Computed values

Ti4Mo3 (space group C2/m); PET-OMat-S (machine-learned potential); lowest optical phonon at the zone centre (negative if imaginary): 146.8 cm⁻¹
intermetallic PtNiZn3 (space group #15); GGA-PBEsol; formation energy: -0.35 eV/atom
AgZnVO4 (silver zinc vanadium oxide) (space group #82), (100) face, 12.6 Å thick layer; PBEsol+U; electron affinity: 4.49 eV
(001)-oriented intermetallic LuSn2 surface (space group #63), 6.4 Å thick layer; r2SCAN+SOC; work function: 4.06 eV
Ca2MgO3 (calcium magnesium oxide) (space group #164), (11-20) face, 4.9 Å thick layer; r2SCAN+D3(BJ); electron affinity: 1.64 eV
PdCrO4 (space group Cmmm), (100) surface, 9.4 Å film; TM; work function: 6.93 eV
Sn3S2Se4, V_Sn^{0} defect (next to 1 S and 5 Se) in a sheet, 27-atom simulation cell; GGA-PBEsol; electron affinity: 4.98 eV
orthorhombic MnAl6, Ge_Mn defect, substituted fraction x = 1/6; GGA-PBEsol; density of states within about 0.4 eV of the Fermi level: 0.385 states/eV per atom
monoclinic tungsten trioxide (space group #14), Lu_W defect (site 2 of 2), substituted fraction x = 1/8; GGA-PBEsol; computed widest gap near the Fermi level: 1.605 eV; computed gap between filled and empty levels: 0.000 eV [expt.: WO3 (P21/c): band gap 2.8 eV (n-type)]
(10-10)-oriented wurtzite boron phosphide surface (space group #186), 11.0 Å thick layer; r2SCAN+D4; ionization potential: 5.17 eV
Y5Bi4Se (yttrium bismuth selenide) (space group #87), V_Y^{0} defect (next to 4 Bi and 2 Se), 30-atom simulation cell; r2SCAN+SOC; density of states within about 0.4 eV of the Fermi level: 0.201 states/eV per atom
ordered Sc0.625In0.375N (space group #10), V_N^{0} defect (site 2 of 4), 32-atom simulation cell; r²SCAN; mean outward shift of the defect site's first shell of neighbours: 0.035 Å; largest shift of a host atom: 0.116 Å
intermetallic Co2NiAl3 (space group #156), Co_Ni^{0} defect, 54-atom simulation cell; r²SCAN (remark: doubtful: the cells may differ in a second way, such as a distortion that only some of them made, so their differences needn't come from the stated change); largest shift of a host atom: 0.065 Å
CaTi2Ir2 (space group I4/mmm); r2SCAN+SOC; density of states within about 0.4 eV of the Fermi level: 0.657 states/eV per atom
PdGeS2Te (space group #12); HSE; computed band gap: 1.66 eV
gallium tantalate (GaTaO4) (space group #109); HSE; formation energy: -2.50 eV/atom
Sr2As (strontium arsenide) (space group #139), Bi_As defect, substituted fraction x = 1/10; r²SCAN; lattice constant a: 4.871 Å; lattice constant c: 16.99 Å; mean distance from the doped site to its 9 nearest neighbours: 3.491 Å; change in volume per atom: 1.926 %
CsHSe, (100) slab, ~10 Å thick, indexed on the ordered crystal's axes, outermost Cs replaced by Rb; HISS+SOC; computed smallest direct gap: 3.810 eV
(11-20)-oriented intermetallic FeCo5Pd2 surface (space group #156), 6.4 Å thick layer; r²SCAN; magnetic moment: 1.67 μB/atom
double perovskite MgLa2GeO6, Al_Ge defect, substituted fraction x = 1/4; r²SCAN; net spin moment of the cell: 1 μB; largest spin moment on one atom: 0.066 μB
Pb2CdS3 (space group Imm2), (100) surface, 4.2 Å film; r²SCAN; computed band gap: 2.11 eV
Nb2MoSi2 (space group P4/mbm); DFT-LDA; density of states within about 0.4 eV of the Fermi level: 0.648 states/eV per atom
BaFe2H6 (barium iron hydride), (10-11) slab, ~9 Å thick, indexed on the ordered crystal's axes, outermost H replaced by F; HSE; computed band gap: 0.00 eV
BaRu2Ge2 (barium ruthenium germanide) (space group #70); r²SCAN; formation energy: -0.54 eV/atom